Calculated properties

baddeleyite-type HfO2, complex formed by Ta on the Hf site and H at an interstitial site (Ta_Hf–H_i), charge 0, atom: O with 1 Ta at 1.97 Å and 2 Hf at 2.09 to 2.18 Å, 2.0 Å from the defect
functional: r²SCAN ΔSCF
remark: such values missed their lab check
oxygen 1s core-electron binding energy minus its value at the same site in the defect-free lattice: 0.33 eV
O 1s core-level shift with respect to the site-averaged pristine bulk value: 0.08 eV
initial-state component of the oxygen 1s XPS chemical shift, referenced to the same crystallographic site in the defect-free host: 0.46 eV
ΔEB(O 1s) due to final-state effects (vs. the same site in the pristine host): -0.13 eV

α-cristobalite SiO2(101) surface with 4.9 single silanols/nm², etch step (*O)3SiF + HF(g) → (*O)2SiF2 + *OH (HF breaking the Si-O back bond; biaxially strained by -4%), computational cell spanning 1.50 nm² in the surface plane
functional: transition-state theory on HSE06-D3(BJ)//r²SCAN+rVV10 with a CCSD(T) cluster correction
remark: r2SCAN+rVV10 missed its lab check on barriers
log10(r/s⁻¹) for barrier crossing per vacant site from the gas at 1 Torr and 25 °C: -17.9
log10(r/s⁻¹) for barrier crossing per vacant site from the gas at 1 Torr and 250 °C: -9.2
log10(r/s⁻¹) for barrier crossing per vacant site from the gas at 1 Torr and 600 °C: -4.5
log10 of the rate constant in s⁻¹ for reaction from the adsorbed state at 25 °C: -17.9
log10 of the rate constant in s⁻¹ for reaction from the adsorbed state at 250 °C: -4.9
log10 of the rate constant in s⁻¹ for reaction from the adsorbed state at 600 °C: 2.0

bare α-Al2O3(1-102) slab, etch step *Al + *OH + HF(g) → *Al-F + H2O(g) (HF turning OH into H2O; once the site has reacted with 1 HF), computational cell spanning 1.22 nm² in the surface plane
functional: HSE06-D3(BJ)//r²SCAN+rVV10
computed initial thin-slab band gap including surface states: 5.72 eV
highest occupied level of the slab relative to the vacuum level before reaction: -7.60 eV
slab LUMO energy vs. vacuum before the reaction step: -1.88 eV
computed transition-state bandgap of the thin slab with surface states: 5.69 eV
computed electronic gap of the thin product slab (surface states included, no gas-phase products present): 5.13 eV
highest occupied energy level of the slab relative to vacuum after the reaction step and removal of any gaseous product: -8.30 eV

β-Si3N4 [P63/m], interstitial Au, charge +1
functional: hybrid DFT (HSE06)
gold–nitrogen distance for the 3 closest nitrogen neighbors: 2.36 angstrom
Au–N bond-stretching force constant (3 nearest N neighbours): 2.1 eV/Å²

reaction Ni(dmap)2* → Ni(dmap)* + dmap* on Ni/Si-terminated NiSi(111), dmap: 1-dimethylamino-2-propoxide
functional: optB88-vdW//rev-vdW-DF2
remark: this method puts whole depositions too far uphill
reaction energy at infinite separation of the adsorbed species: -1.07 eV

bond-breaking step CH3OH* → CH2OH* + H* on iodine-precovered molybdenum (110), 6.2 I nm⁻², 1.12 nm² of surface per periodic cell
functional: harmonic transition-state theory on optB88-vdW//rev-vdW-DF2
remark: the same calculation in rev-vdW-DF2 missed its lab check on clean surfaces' barriers
lg(k_fwd/s⁻¹) at 200 °C: 0.9
lg(k_fwd/s⁻¹) at 300 °C: 2.9
lg(k_fwd/s⁻¹) at 400 °C: 4.3
log10 kb (s⁻¹ per site, unit coverages) at 300 °C: 4.4
common logarithm of the reaction probability per surface collision from the gas phase at 300 °C, layer blocking not included: -9.2

wurtzite GaN co-doped with Mg (16.7% of cation sites) and Sn (16.7% of cation sites), stress-free, single Ga32Mg8Sn8N48 special quasirandom structure, collective polarization reversal through the hexagonal-BN-like intermediate
functional: DFT-PBEsol
remark: the same calculation in r2SCAN+rVV10 missed its lab check; real films switch at far lower fields
ideal coercive field from the steepest point of the switching energy profile, forward: 31.2 MV/cm
intrinsic coercive field from the maximum slope of the switching path, backward: 30.9 MV/cm

clean iridium (111) surface, ordered monolayer of the thiol C11H22S (R-SH → RS* + ½ H2, R = undec-10-enyl), 5.24 molecules per square nanometre, with 1 in the computational cell
functional: BEEF-vdW on rev-vdW-DF2 geometries
remark: not checked against measurements
bare-substrate work function: 5.72 eV